Computed values

compound  method  result
TiN/HfO2/SiO2 (t_HfO2 = 1.9 nm, t_SiO2 = 0.7 nm, 3 Zr at cap plane, 3 N at O plane, 4 Mo at contact plane)  Ours   (r2SCAN)  gate-source threshold voltage 0.473 V; channel sheet density Ns 3.18 10¹²/cm²; effective metal work function 4.68 eV
TaC/HfO2 (2.6 nm)/SiO2 (0.4 nm) with 2 N in the oxygen plane  Ours   (r2SCAN)  gate-source threshold voltage 0.00467 V; log₁₀ of the gate current density Jg -4.36 A/cm²; channel sheet density Ns 12.5 10¹²/cm²; effective metal work function 4.21 eV